DFT results

Calculations on MoO2Br2 adsorbed on bare (110) face of molybdenum (1.12 nm² cell, gas at 10 Pa) with transition-state theory on r2SCAN+rVV10 (remark: the adsorbed molecule has a nearly broken bond) yield a log10 of the equilibrium site occupancy (fraction of sites) by the intact molecule at 250 °C, neglecting reactions of 0.0.
Calculations on NH3 adsorbed on a full inhibitor layer of butanethiol (bound by BuSH → C4H9* + S* + ½ H2; 2.7 per nm²) on bare W(110) (1.48 nm² cell, gas at 10 Pa) with transition-state theory on rev-vdW-DF2//r2SCAN+rVV10 (remark: r2SCAN+rVV10 missed its lab check on layers' densities and losses; includes a rearrangement of the surface) yield a log10 of the equilibrium site occupancy (fraction of sites) by the intact molecule at 250 °C, neglecting reactions of -10.4.
Calculations on tricarbonyl(cycloheptatriene)molybdenum adsorbed on a full inhibitor layer of butylphosphonic acid (bound by BuPO3H2 → PC4H10O3* + ½ H2; 5.6 per nm²), less one molecule per cell, on clean TiN(100) (1.78 nm² cell, gas at 10 Pa) with transition-state theory on r2SCAN+rVV10 (remark: not checked against measurements; its electronic state is in doubt; with estimated vibrations) yield a log10 of the equilibrium site occupancy (fraction of sites) by the intact molecule at 250 °C, neglecting reactions of -9.4.
Calculations on tricarbonyl(trimethylenemethane)ruthenium adsorbed on a full inhibitor layer of butylamine (bound by BuNH2 → C4H10N* + ½ H2; 6.1 per nm²), less one molecule per cell, on bare (111) face of copper (1.48 nm² cell, gas at 10 Pa) with transition-state theory on rev-vdW-DF2//r2SCAN+rVV10 (remark: not checked against measurements; with estimated vibrations) yield a log10 of the equilibrium site occupancy (fraction of sites) by the intact molecule at 250 °C, neglecting reactions of -10.3.
Calculations on bis(cyclopentadienyl)ruthenium adsorbed on a full inhibitor layer of trimethoxy(propyl)silane (bound by Si(nPr)(OMe)3 + H* → SiC5H13O2* + CH4O; 2.8 per nm²), less one molecule per cell, on a-SiO2 slab with 4.1 surface OH per nm² (1.45 nm² cell, gas at 10 Pa) with transition-state theory on rev-vdW-DF2//r2SCAN+rVV10 (remark: not checked against measurements; one patch of a glass that a learned potential made; the slab has a lower form; with estimated vibrations) yield a log10 of the equilibrium site occupancy (fraction of sites) by the intact molecule at 250 °C, neglecting reactions of -6.8.
With transition-state theory on optB88-vdW//r2SCAN+rVV10, we obtain for (2,4-dimethylpentadienyl)(ethylcyclopentadienyl)ruthenium adsorbed on a full inhibitor layer of (dimethylamino)trimethylsilane (bound by SiMe3(NMe2) → SiC5H14N* + ½ H2; 1.9 per nm²), less one molecule per cell, on bare (0001) face of ruthenium (1.57 nm² cell, gas at 10 Pa) (remark: not checked against measurements; with estimated vibrations) a log10 of the equilibrium site occupancy (fraction of sites) by the intact molecule at 250 °C, neglecting reactions of -3.1.
With transition-state theory on HSE06-D3(BJ)//r2SCAN+rVV10, we obtain for aniline adsorbed on hydroxylated wurtzite ZnO(0001), with 5.6 bridging OH per nm² (1.08 nm² cell, gas at 10 Pa) (remark: not checked against measurements; includes a rearrangement of the surface; the polar slab has an unscreened field) a log10 of the equilibrium site occupancy (fraction of sites) by the intact molecule at 250 °C, neglecting reactions of 0.0.
With transition-state theory on ωB97M-V//r2SCAN+rVV10, we obtain for tricarbonyl(trimethylenemethane)ruthenium adsorbed on a full inhibitor layer of HCOOH (bound by HCOOH + NH2* → CHO2* + NH3; 4.3 per nm²) on amorphous Si3N4 with 4.3 NH2 and 4.3 NH per nm² (1.16 nm² cell, gas at 10 Pa) (remark: not checked against measurements; one patch of a glass that a learned potential made; the slab has a lower form; with estimated vibrations) a log10 of the equilibrium site occupancy (fraction of sites) by the intact molecule at 250 °C, neglecting reactions of -8.0.
Calculations on MoCl5 adsorbed on a full inhibitor layer of trimethoxy(propyl)silane (bound by Si(nPr)(OMe)3 → SiC5H13O2* + CH3O*; 1.3 per nm²) on bare C54 TiSi2(001) surface (1.57 nm² cell, gas at 10 Pa) with transition-state theory on rev-vdW-DF2//r2SCAN+rVV10 (remark: not checked against measurements; its electronic state is in doubt; the inhibitors move aside, over an unknown barrier; the slab has a lower form; with estimated vibrations) yield a log10 of the equilibrium site occupancy (fraction of sites) by the intact molecule at 400 °C, neglecting reactions of 0.0.
Calculations on bis(cyclopentadienyl)ruthenium adsorbed on a-HfO2 slab with 6.7 surface OH per nm² (1.19 nm² cell, gas at 10 Pa) with transition-state theory on optB88-vdW//r2SCAN+rVV10 (remark: not checked against measurements; one patch of a glass that a learned potential made) yield a log10 of the equilibrium site occupancy (fraction of sites) by the intact molecule at 250 °C, neglecting reactions of -2.3.
With transition-state theory on optB88-vdW//r2SCAN+rVV10, we obtain for dichlorodimethylsilane adsorbed on a-Al2O3 slab with 7.2 surface OH per nm² (1.11 nm² cell, gas at 10 Pa) (remark: not checked against measurements; one patch of a glass that a learned potential made; the slab has a lower form) a log10 of the equilibrium site occupancy (fraction of sites) by the intact molecule at 250 °C, neglecting reactions of -5.0.
Calculations on bis(ethylcyclopentadienyl)ruthenium adsorbed on a full inhibitor layer of acetylacetone (enol) (bound by Hacac + OH* → C5H7O2* + H2O; 2.0 per nm²) on a-TiO2 slab with 4.1 surface OH per nm² (1.46 nm² cell, gas at 10 Pa) with transition-state theory on r2SCAN+rVV10 (remark: not checked against measurements; one patch of a glass that a learned potential made; with estimated vibrations) yield a log10 of the equilibrium site occupancy (fraction of sites) by the intact molecule at 250 °C, neglecting reactions of -4.4.
Calculations on bis(cyclopentadienyl)ruthenium adsorbed on hydroxylated monoclinic ZrO2(-111), with 4.5 bridging OH per nm² (1.33 nm² cell, gas at 10 Pa) with transition-state theory on ωB97M-V//r2SCAN+rVV10 (remark: not checked against measurements) yield a log10 of the equilibrium site occupancy (fraction of sites) by the intact molecule at 250 °C, neglecting reactions of -4.4.